Calculated properties

DFT (r2SCAN) run on TiCs3F7 in P4/mbm, #127 finished: conduction-band density-of-states effective mass = 36 m0, conduction band effective density of states Nc at room temperature = 5.4e+21 per cm³, CB1–CB2 separation = 0.00 eV, effective mass of holes = 3.3 m0, m*_DOS,h = 16 m0, valence band effective density of states Nv at room temperature = 1.7e+21 per cm³
DFT (r2SCAN) run on Ca4EuO10B3 in Cm, #8 finished: conduction-band density-of-states effective mass = 13 m0, conduction band effective density of states Nc at room temperature = 1.2e+21 per cm³, splitting between the lowest CB and the next like-spin CB = 3.91 eV, energy of the opposite-spin conduction band minimum above the CBM = 3.70 eV, effective mass of holes = 4.4 m0, m*_DOS,h = 6.1 m0
r²SCAN+rVV10 run on RbCaI3 in Cmcm finished: conduction-band density-of-states effective mass = 0.79 m0, conduction band effective density of states Nc at room temperature = 1.7e+19 per cm³, CB1–CB2 separation = 0.10 eV, effective mass of holes = 1.8 m0, m*_DOS,h = 1.9 m0, valence band effective density of states Nv at room temperature = 6.8e+19 per cm³
r²SCAN+U run on NiAgYF6 in P-31c, #163 finished: conduction-band density-of-states effective mass = 0.58 m0, conduction band effective density of states Nc at room temperature = 1.1e+19 per cm³, splitting between the lowest CB and the next like-spin CB = 0.71 eV, effective mass of holes = 22 m0, m*_DOS,h = 23 m0, valence band effective density of states Nv at room temperature = 2.8e+21 per cm³
r²SCAN+U run on RuNiF5 in C2/c, #15 finished: conduction-band density-of-states effective mass = 11 m0, conduction band effective density of states Nc at room temperature = 9.6e+20 per cm³, splitting between the lowest CB and the next like-spin CB = 0.00 eV, effective mass of holes = 4.9 m0, m*_DOS,h = 9.7 m0, valence band effective density of states Nv at room temperature = 7.6e+20 per cm³
r²SCAN+U run on PuU3K4O12 in Im-3m, #229 finished: conduction-band density-of-states effective mass = 25 m0, conduction band effective density of states Nc at room temperature = 3.1e+21 per cm³, splitting between the lowest CB and the next like-spin CB = 0.40 eV, m*_DOS,h = 48 m0, valence band effective density of states Nv at room temperature = 8.2e+21 per cm³, spacing between the uppermost valence band and the next one of like spin = 0.00 eV
r²SCAN+U+rVV10 run on RbTlNiBr4 in P21/m finished: conduction-band density-of-states effective mass = 13 m0, conduction band effective density of states Nc at room temperature = 1.2e+21 per cm³, splitting between the lowest CB and the next like-spin CB = 0.00 eV, effective mass of holes = 2.4 m0, m*_DOS,h = 3.2 m0, valence band effective density of states Nv at room temperature = 1.5e+20 per cm³
DFT (r2SCAN) run on Ag3BaF6 in Cmmm, #65 finished: conduction-band density-of-states effective mass = 19 m0, conduction band effective density of states Nc at room temperature = 2.1e+21 per cm³, splitting between the lowest CB and the next like-spin CB = 1.56 eV, effective mass of holes = 5.7 m0, m*_DOS,h = 8.6 m0, valence band effective density of states Nv at room temperature = 6.3e+20 per cm³
r²SCAN+rVV10 run on C14H13ClN2PdS in P-1, #2 finished: conduction-band density-of-states effective mass = 9.0 m0, conduction band effective density of states Nc at room temperature = 6.8e+20 per cm³, CB1–CB2 separation = 0.10 eV, effective mass of holes = 7.7 m0, m*_DOS,h = 7.2 m0, valence band effective density of states Nv at room temperature = 4.8e+20 per cm³
DFT (r2SCAN) run on Ho2TbLi3Se6 in C2/m, #12 finished: conduction-band density-of-states effective mass = 1.2 m0, conduction band effective density of states Nc at room temperature = 3.1e+19 per cm³, CB1–CB2 separation = 0.57 eV, effective mass of holes = 0.77 m0, m*_DOS,h = 2.1 m0, valence band effective density of states Nv at room temperature = 7.9e+19 per cm³
r²SCAN+U run on CoAc2PbO6 in P2_1/c, #14 finished: conduction-band density-of-states effective mass = 0.50 m0, conduction band effective density of states Nc at room temperature = 9e+18 per cm³, splitting between the lowest CB and the next like-spin CB = 0.84 eV, effective mass of holes = 1.1 m0, m*_DOS,h = 2.1 m0, valence band effective density of states Nv at room temperature = 7.8e+19 per cm³
r²SCAN+rVV10 run on CePbLi2Br8 in P-1, #2 finished: conduction-band density-of-states effective mass = 33 m0, conduction band effective density of states Nc at room temperature = 4.8e+21 per cm³, CB1–CB2 separation = 0.13 eV, effective mass of holes = 2.5 m0, m*_DOS,h = 3.0 m0, valence band effective density of states Nv at room temperature = 1.3e+20 per cm³
DFT (r2SCAN) run on MgHg(SeO4)2 in C2/m finished: conduction-band density-of-states effective mass = 0.49 m0, conduction band effective density of states Nc at room temperature = 8.5e+18 per cm³, CB1–CB2 separation = 2.51 eV, effective mass of holes = 3.1 m0, m*_DOS,h = 7.3 m0, valence band effective density of states Nv at room temperature = 4.9e+20 per cm³
r²SCAN+rVV10 run on TiFrSe2 in C2/c, #15 finished: conduction-band density-of-states effective mass = 5.7 m0, conduction band effective density of states Nc at room temperature = 3.4e+20 per cm³, splitting between the lowest CB and the next like-spin CB = 0.16 eV, effective mass of holes = 6.9 m0, m*_DOS,h = 13 m0, valence band effective density of states Nv at room temperature = 1.1e+21 per cm³
r²SCAN+U+rVV10 run on PdFe2RbCl8 in C2/m, #12 finished: conduction-band density-of-states effective mass = 13 m0, conduction band effective density of states Nc at room temperature = 1.2e+21 per cm³, splitting between the lowest CB and the next like-spin CB = 0.01 eV, effective mass of holes = 2.4 m0, m*_DOS,h = 2.8 m0, valence band effective density of states Nv at room temperature = 1.2e+20 per cm³
DFT (r2SCAN) run on TcMg2N3 in P-1, #2 finished: conduction-band density-of-states effective mass = 3.5 m0, conduction band effective density of states Nc at room temperature = 1.7e+20 per cm³, splitting between the lowest CB and the next like-spin CB = 0.02 eV, effective mass of holes = 2.2 m0, m*_DOS,h = 3.2 m0, valence band effective density of states Nv at room temperature = 1.4e+20 per cm³
DFT (r2SCAN) run on K3EuSi3O10H2 in Pnma, #62 finished: conduction-band density-of-states effective mass = 8.0 m0, conduction band effective density of states Nc at room temperature = 5.7e+20 per cm³, splitting between the lowest CB and the next like-spin CB = 0.00 eV, energy of the opposite-spin conduction band minimum above the CBM = 3.78 eV, effective mass of holes = 12 m0, m*_DOS,h = 8.0 m0
DFT (r2SCAN) run on Hf7Ba2O16 in R-3, #148 finished: conduction-band density-of-states effective mass = 4.5 m0, conduction band effective density of states Nc at room temperature = 2.4e+20 per cm³, CB1–CB2 separation = 0.49 eV, effective mass of holes = 3.6 m0, m*_DOS,h = 4.2 m0, valence band effective density of states Nv at room temperature = 2.2e+20 per cm³
r²SCAN+U run on Mn3Mg2O8 in R-3m, #166 finished: conduction-band density-of-states effective mass = 2.3 m0, conduction band effective density of states Nc at room temperature = 8.6e+19 per cm³, splitting between the lowest CB and the next like-spin CB = 0.26 eV, energy of the opposite-spin conduction band minimum above the CBM = 0.32 eV, effective mass of holes = 2.9 m0, m*_DOS,h = 4.6 m0
r²SCAN+U run on Ce2Ge3O9 in P-1, #2 finished: conduction-band density-of-states effective mass = 0.36 m0, conduction band effective density of states Nc at room temperature = 5.4e+18 per cm³, splitting between the lowest CB and the next like-spin CB = 0.35 eV, energy of the opposite-spin conduction band minimum above the CBM = 0.06 eV, m*_DOS,h = 24 m0, valence band effective density of states Nv at room temperature = 3e+21 per cm³
r²SCAN+U run on Cs2MnC2O6 in R-3m, #166 finished: conduction-band density-of-states effective mass = 2.0 m0, conduction band effective density of states Nc at room temperature = 6.9e+19 per cm³, splitting between the lowest CB and the next like-spin CB = 0.19 eV, effective mass of holes = 2.3 m0, m*_DOS,h = 6.3 m0, valence band effective density of states Nv at room temperature = 4e+20 per cm³
r²SCAN+rVV10 run on NpIn2PbBr8 in P2/m, #10 finished: conduction-band density-of-states effective mass = 6.6 m0, conduction band effective density of states Nc at room temperature = 4.3e+20 per cm³, splitting between the lowest CB and the next like-spin CB = 0.00 eV, effective mass of holes = 1.2 m0, m*_DOS,h = 1.5 m0, valence band effective density of states Nv at room temperature = 4.7e+19 per cm³
DFT (r2SCAN) run on Sc4YLa3O12 in Pm, #6 finished: conduction-band density-of-states effective mass = 1.7 m0, conduction band effective density of states Nc at room temperature = 5.8e+19 per cm³, CB1–CB2 separation = 0.26 eV, effective mass of holes = 3.3 m0, m*_DOS,h = 6.2 m0, valence band effective density of states Nv at room temperature = 3.9e+20 per cm³
DFT (r2SCAN) run on iodopyromorphite (Pb5P3O12I) finished: conduction-band density-of-states effective mass = 0.88 m0, conduction band effective density of states Nc at room temperature = 2.1e+19 per cm³, CB1–CB2 separation = 0.00 eV, effective mass of holes = 0.68 m0, m*_DOS,h = 4.0 m0, valence band effective density of states Nv at room temperature = 2e+20 per cm³
r²SCAN+rVV10 run on MnMg2BaSe4 in Cmcm, #63 finished: conduction-band density-of-states effective mass = 0.94 m0, conduction band effective density of states Nc at room temperature = 2.3e+19 per cm³, splitting between the lowest CB and the next like-spin CB = 0.06 eV, effective mass of holes = 1.6 m0, m*_DOS,h = 2.8 m0, valence band effective density of states Nv at room temperature = 1.2e+20 per cm³
r²SCAN+rVV10 run on GdSr3Sb3 in Cc, #9 finished: conduction-band density-of-states effective mass = 2.1 m0, conduction band effective density of states Nc at room temperature = 7.9e+19 per cm³, splitting between the lowest CB and the next like-spin CB = 0.07 eV, effective mass of holes = 0.36 m0, m*_DOS,h = 0.47 m0, valence band effective density of states Nv at room temperature = 8.1e+18 per cm³
r²SCAN+U+rVV10 run on MoO(AsO4) in P4/n finished: conduction-band density-of-states effective mass = 11 m0, conduction band effective density of states Nc at room temperature = 8.6e+20 per cm³, splitting between the lowest CB and the next like-spin CB = 0.00 eV, effective mass of holes = 9.1 m0, m*_DOS,h = 13 m0, valence band effective density of states Nv at room temperature = 1.1e+21 per cm³
DFT (r2SCAN) run on PuAcLi2O6 in R-3, #148 finished: conduction-band density-of-states effective mass = 8.1 m0, conduction band effective density of states Nc at room temperature = 5.8e+20 per cm³, splitting between the lowest CB and the next like-spin CB = 0.01 eV, effective mass of holes = 8.3 m0, m*_DOS,h = 18 m0, valence band effective density of states Nv at room temperature = 2e+21 per cm³
DFT (r2SCAN) run on Si in C2/m finished: conduction-band density-of-states effective mass = 1.0 m0, conduction band effective density of states Nc at room temperature = 2.6e+19 per cm³, CB1–CB2 separation = 1.05 eV, effective mass of holes = 0.30 m0, m*_DOS,h = 0.54 m0, valence band effective density of states Nv at room temperature = 9.9e+18 per cm³ [lab value: Si (Fd-3m): hole mass = 0.49 m_e (300 K)]
r²SCAN+rVV10 run on NaGaPaCl6 in P-31c finished: conduction-band density-of-states effective mass = 15 m0, conduction band effective density of states Nc at room temperature = 1.5e+21 per cm³, splitting between the lowest CB and the next like-spin CB = 0.00 eV, energy of the opposite-spin conduction band minimum above the CBM = 0.34 eV, m*_DOS,h = 23 m0, valence band effective density of states Nv at room temperature = 2.8e+21 per cm³
DFT (r2SCAN) run on Rh2PdK2O6 in C2/m, #12 finished: conduction-band density-of-states effective mass = 9.1 m0, conduction band effective density of states Nc at room temperature = 6.9e+20 per cm³, CB1–CB2 separation = 0.00 eV, effective mass of holes = 8.8 m0, m*_DOS,h = 17 m0, valence band effective density of states Nv at room temperature = 1.8e+21 per cm³
r²SCAN+rVV10 run on CrSiSe3 in R-3, #148 finished: conduction-band density-of-states effective mass = 3.9 m0, conduction band effective density of states Nc at room temperature = 1.9e+20 per cm³, splitting between the lowest CB and the next like-spin CB = 0.24 eV, effective mass of holes = 0.76 m0, m*_DOS,h = 2.4 m0, valence band effective density of states Nv at room temperature = 9.3e+19 per cm³